Calculations on AgY2Se (Cmcm, #63) with optB86b-vdW yield a calculated band gap of 0.00 eV.
With HSE12, we obtain for a sheet of Ge2SeTe (Pmc21) (1 layer) a calculated band gap of 1.43 eV.
Calculations on Ga2AlInP3Sb (Pm, #6) with HSE06 yield a calculated band gap of 0.99 eV.
Calculations on Pd2Ca2Ge (C2/c, #15) with HSE06 yield a calculated band gap of 0.00 eV.
Calculations on Fr2Se (110) (Fm-3m, #225) (6.0 Å thick) with GAM yield a calculated band gap of 0.87 eV.
With PBEsol, we obtain for CoRu2Sc3 (010) (Cmmm, #65) (19.9 Å thick) a calculated band gap of 0.00 eV.
Calculations on Sn2Ca6O (111) (Fm-3m, #225) (22.5 Å thick) with PBEsol+D3(BJ) yield a calculated band gap of 0.00 eV.
With HISS, we obtain for CdSr2Sb2 (Cmc21, #36) a calculated band gap of 1.43 eV.
With HSEsol, we obtain for the (010) surface of Pb3ZnSTe3 (Amm2) (11.8 Å film) a calculated band gap of 1.58 eV.
With r²SCANh, we obtain for SnCd2GePSb3 (P1, #1) a calculated band gap of 0.40 eV.
Calculations on the (001) surface of Zr3CoGe2 (Pnma) (15.6 Å film) with r²SCAN+rVV10 yield a calculated band gap of 0.00 eV.
With HSE03, we obtain for Sn4Rh (I41/acd, #142) a calculated band gap of 0.00 eV.
With HSE06+D3(BJ), we obtain for a free-standing 2D crystal of YClBr2 (C2/m, #12) (1L nanosheet) a calculated band gap of 5.44 eV.
Calculations on the (110) surface of MgHfPtPd (F-43m) (9.1 Å film) with HISS yield a calculated band gap of 0.00 eV.
Calculations on the (001) surface of MoRu6 (C2/m) (11.9 Å film) with HSE06 yield a calculated band gap of 0.00 eV.
With MVS, we obtain for a (10-10)-oriented film of Y3PTe2 (around 11 Å in thickness, indices relative to the ordered structure's axes, outermost Te exchanged for S) a calculated band gap of 0.00 eV.